Calculated properties

defect complex V_O + 2 H near the heterointerface of an amorphous La₂O₃ film on amorphous SiO₂ (1.8 Å into the a-La₂O₃ from interface 1) was studied in TASK (remark: one site in one model; a metastable level in HSE06; includes a wider rearrangement of the stack; the same calculation in HSE06 missed its lab check), where its thermodynamic charge-state transition energy (+2/+1) measured from the valence band top of amorphous La₂O₃ equals 3.74 eV and its thermodynamic charge-state transition energy (+1/0) measured from the valence band top of amorphous La₂O₃ equals 1.90 eV.
an O vacancy near the interface of amorphous La2O3 on amorphous HfO2 (2.2 Å into the amorphous HfO2 from interface 2, at a site bonded to 4 Hf) was studied in HISS (remark: one site in one model; a metastable level in HSE06; the glass itself may hold the carrier; the same calculation in HSE06 missed its lab check), where its thermodynamic charge-state transition energy (0/-1) measured from the valence band top of amorphous La₂O₃ equals 4.63 eV and its thermodynamic charge-state transition energy (-1/-2) measured from the valence band top of amorphous La₂O₃ equals 4.65 eV.